transition-state theory on optB88-vdW//r²SCAN+rVV10 (no better than guessing on published processes) predicts that the initial uptake of bis(cyclopentadienyl)dimethylhafnium after the inhibitor 3-hexyne (100 Pa; a full layer wherever it stays) on bare W(110) surface versus an amorphous Si3N4 surface with 4.3 NH2 per nm² and 4.3 NH per nm² (p_precursor = 10 Pa) (remark: r2SCAN+rVV10 missed its lab check on sticking probabilities; first steps on ideal surfaces, not a film's selectivity; one patch of a glass that a learned potential made; the limits are for a further step that takes 1 s or no time; the slab has a lower form; this approach missed its lab check on selectivity; uptake on W(110) may be too low) has a lower limit of log10 of the uptake-rate ratio W(110)/Si3N4 at 350 °C of -20.1 and an upper limit of log10(R_W(110)/R_Si3N4) for uptake at 350 °C of -18.6.